[DFT (LDA)] hexagonal perovskite cesium magnesium chloride, -4.5% biaxial strain in (0001), no Poisson relaxation: energy relative to the unstrained cell = 29.11 meV/atom, mean in-plane stress, positive in tension = -4.847 GPa
[PET-OMat-S (machine-learned potential)] Mg2ZnO3 (space group P-3m1), (0001) in-plane biaxial strain of +0.75%: energy relative to the unstrained cell = 1.160 meV/atom, mean in-plane stress, positive in tension = 2.516 GPa
[PBE+D3(BJ)] vanadyl arsenate (VAsO5) (space group P-1), (001) in-plane biaxial strain of +3%: energy relative to the unstrained cell = 10.25 meV/atom, mean in-plane stress, positive in tension = 3.750 GPa
[DFT-PBE] In2CS (space group P3m1), (0001) in-plane biaxial strain of -1%: energy relative to the unstrained cell = 2.433 meV/atom, mean in-plane stress, positive in tension = -1.745 GPa
[PBE0] Cu2GaInSe4 (space group I-4), -1.2% biaxial strain in the (001) plane (remark: doubtful: it includes the strain energy of another functional's geometry): energy relative to the unstrained cell = 4.425 meV/atom
[PET-OMat-S (machine-learned potential)] CuAu-type InGaP2, (001) in-plane biaxial strain of +3%: energy relative to the unstrained cell = 12.82 meV/atom, mean in-plane stress, positive in tension = 2.764 GPa
[PET-MAD-S 1.6 (machine-learned potential)] SiGe3O8 (space group C2), -2.4% biaxial strain in the (010) plane: energy relative to the unstrained cell = 2.335 meV/atom, mean in-plane stress, positive in tension = -1.102 GPa
[DFT-PBEsol] BaSb2 (space group P21/m), uniaxial [001] strain of +2.4%, laterally clamped: energy relative to the unstrained cell = 2.282 meV/atom, uniaxial stress, positive in tension = 0.876 GPa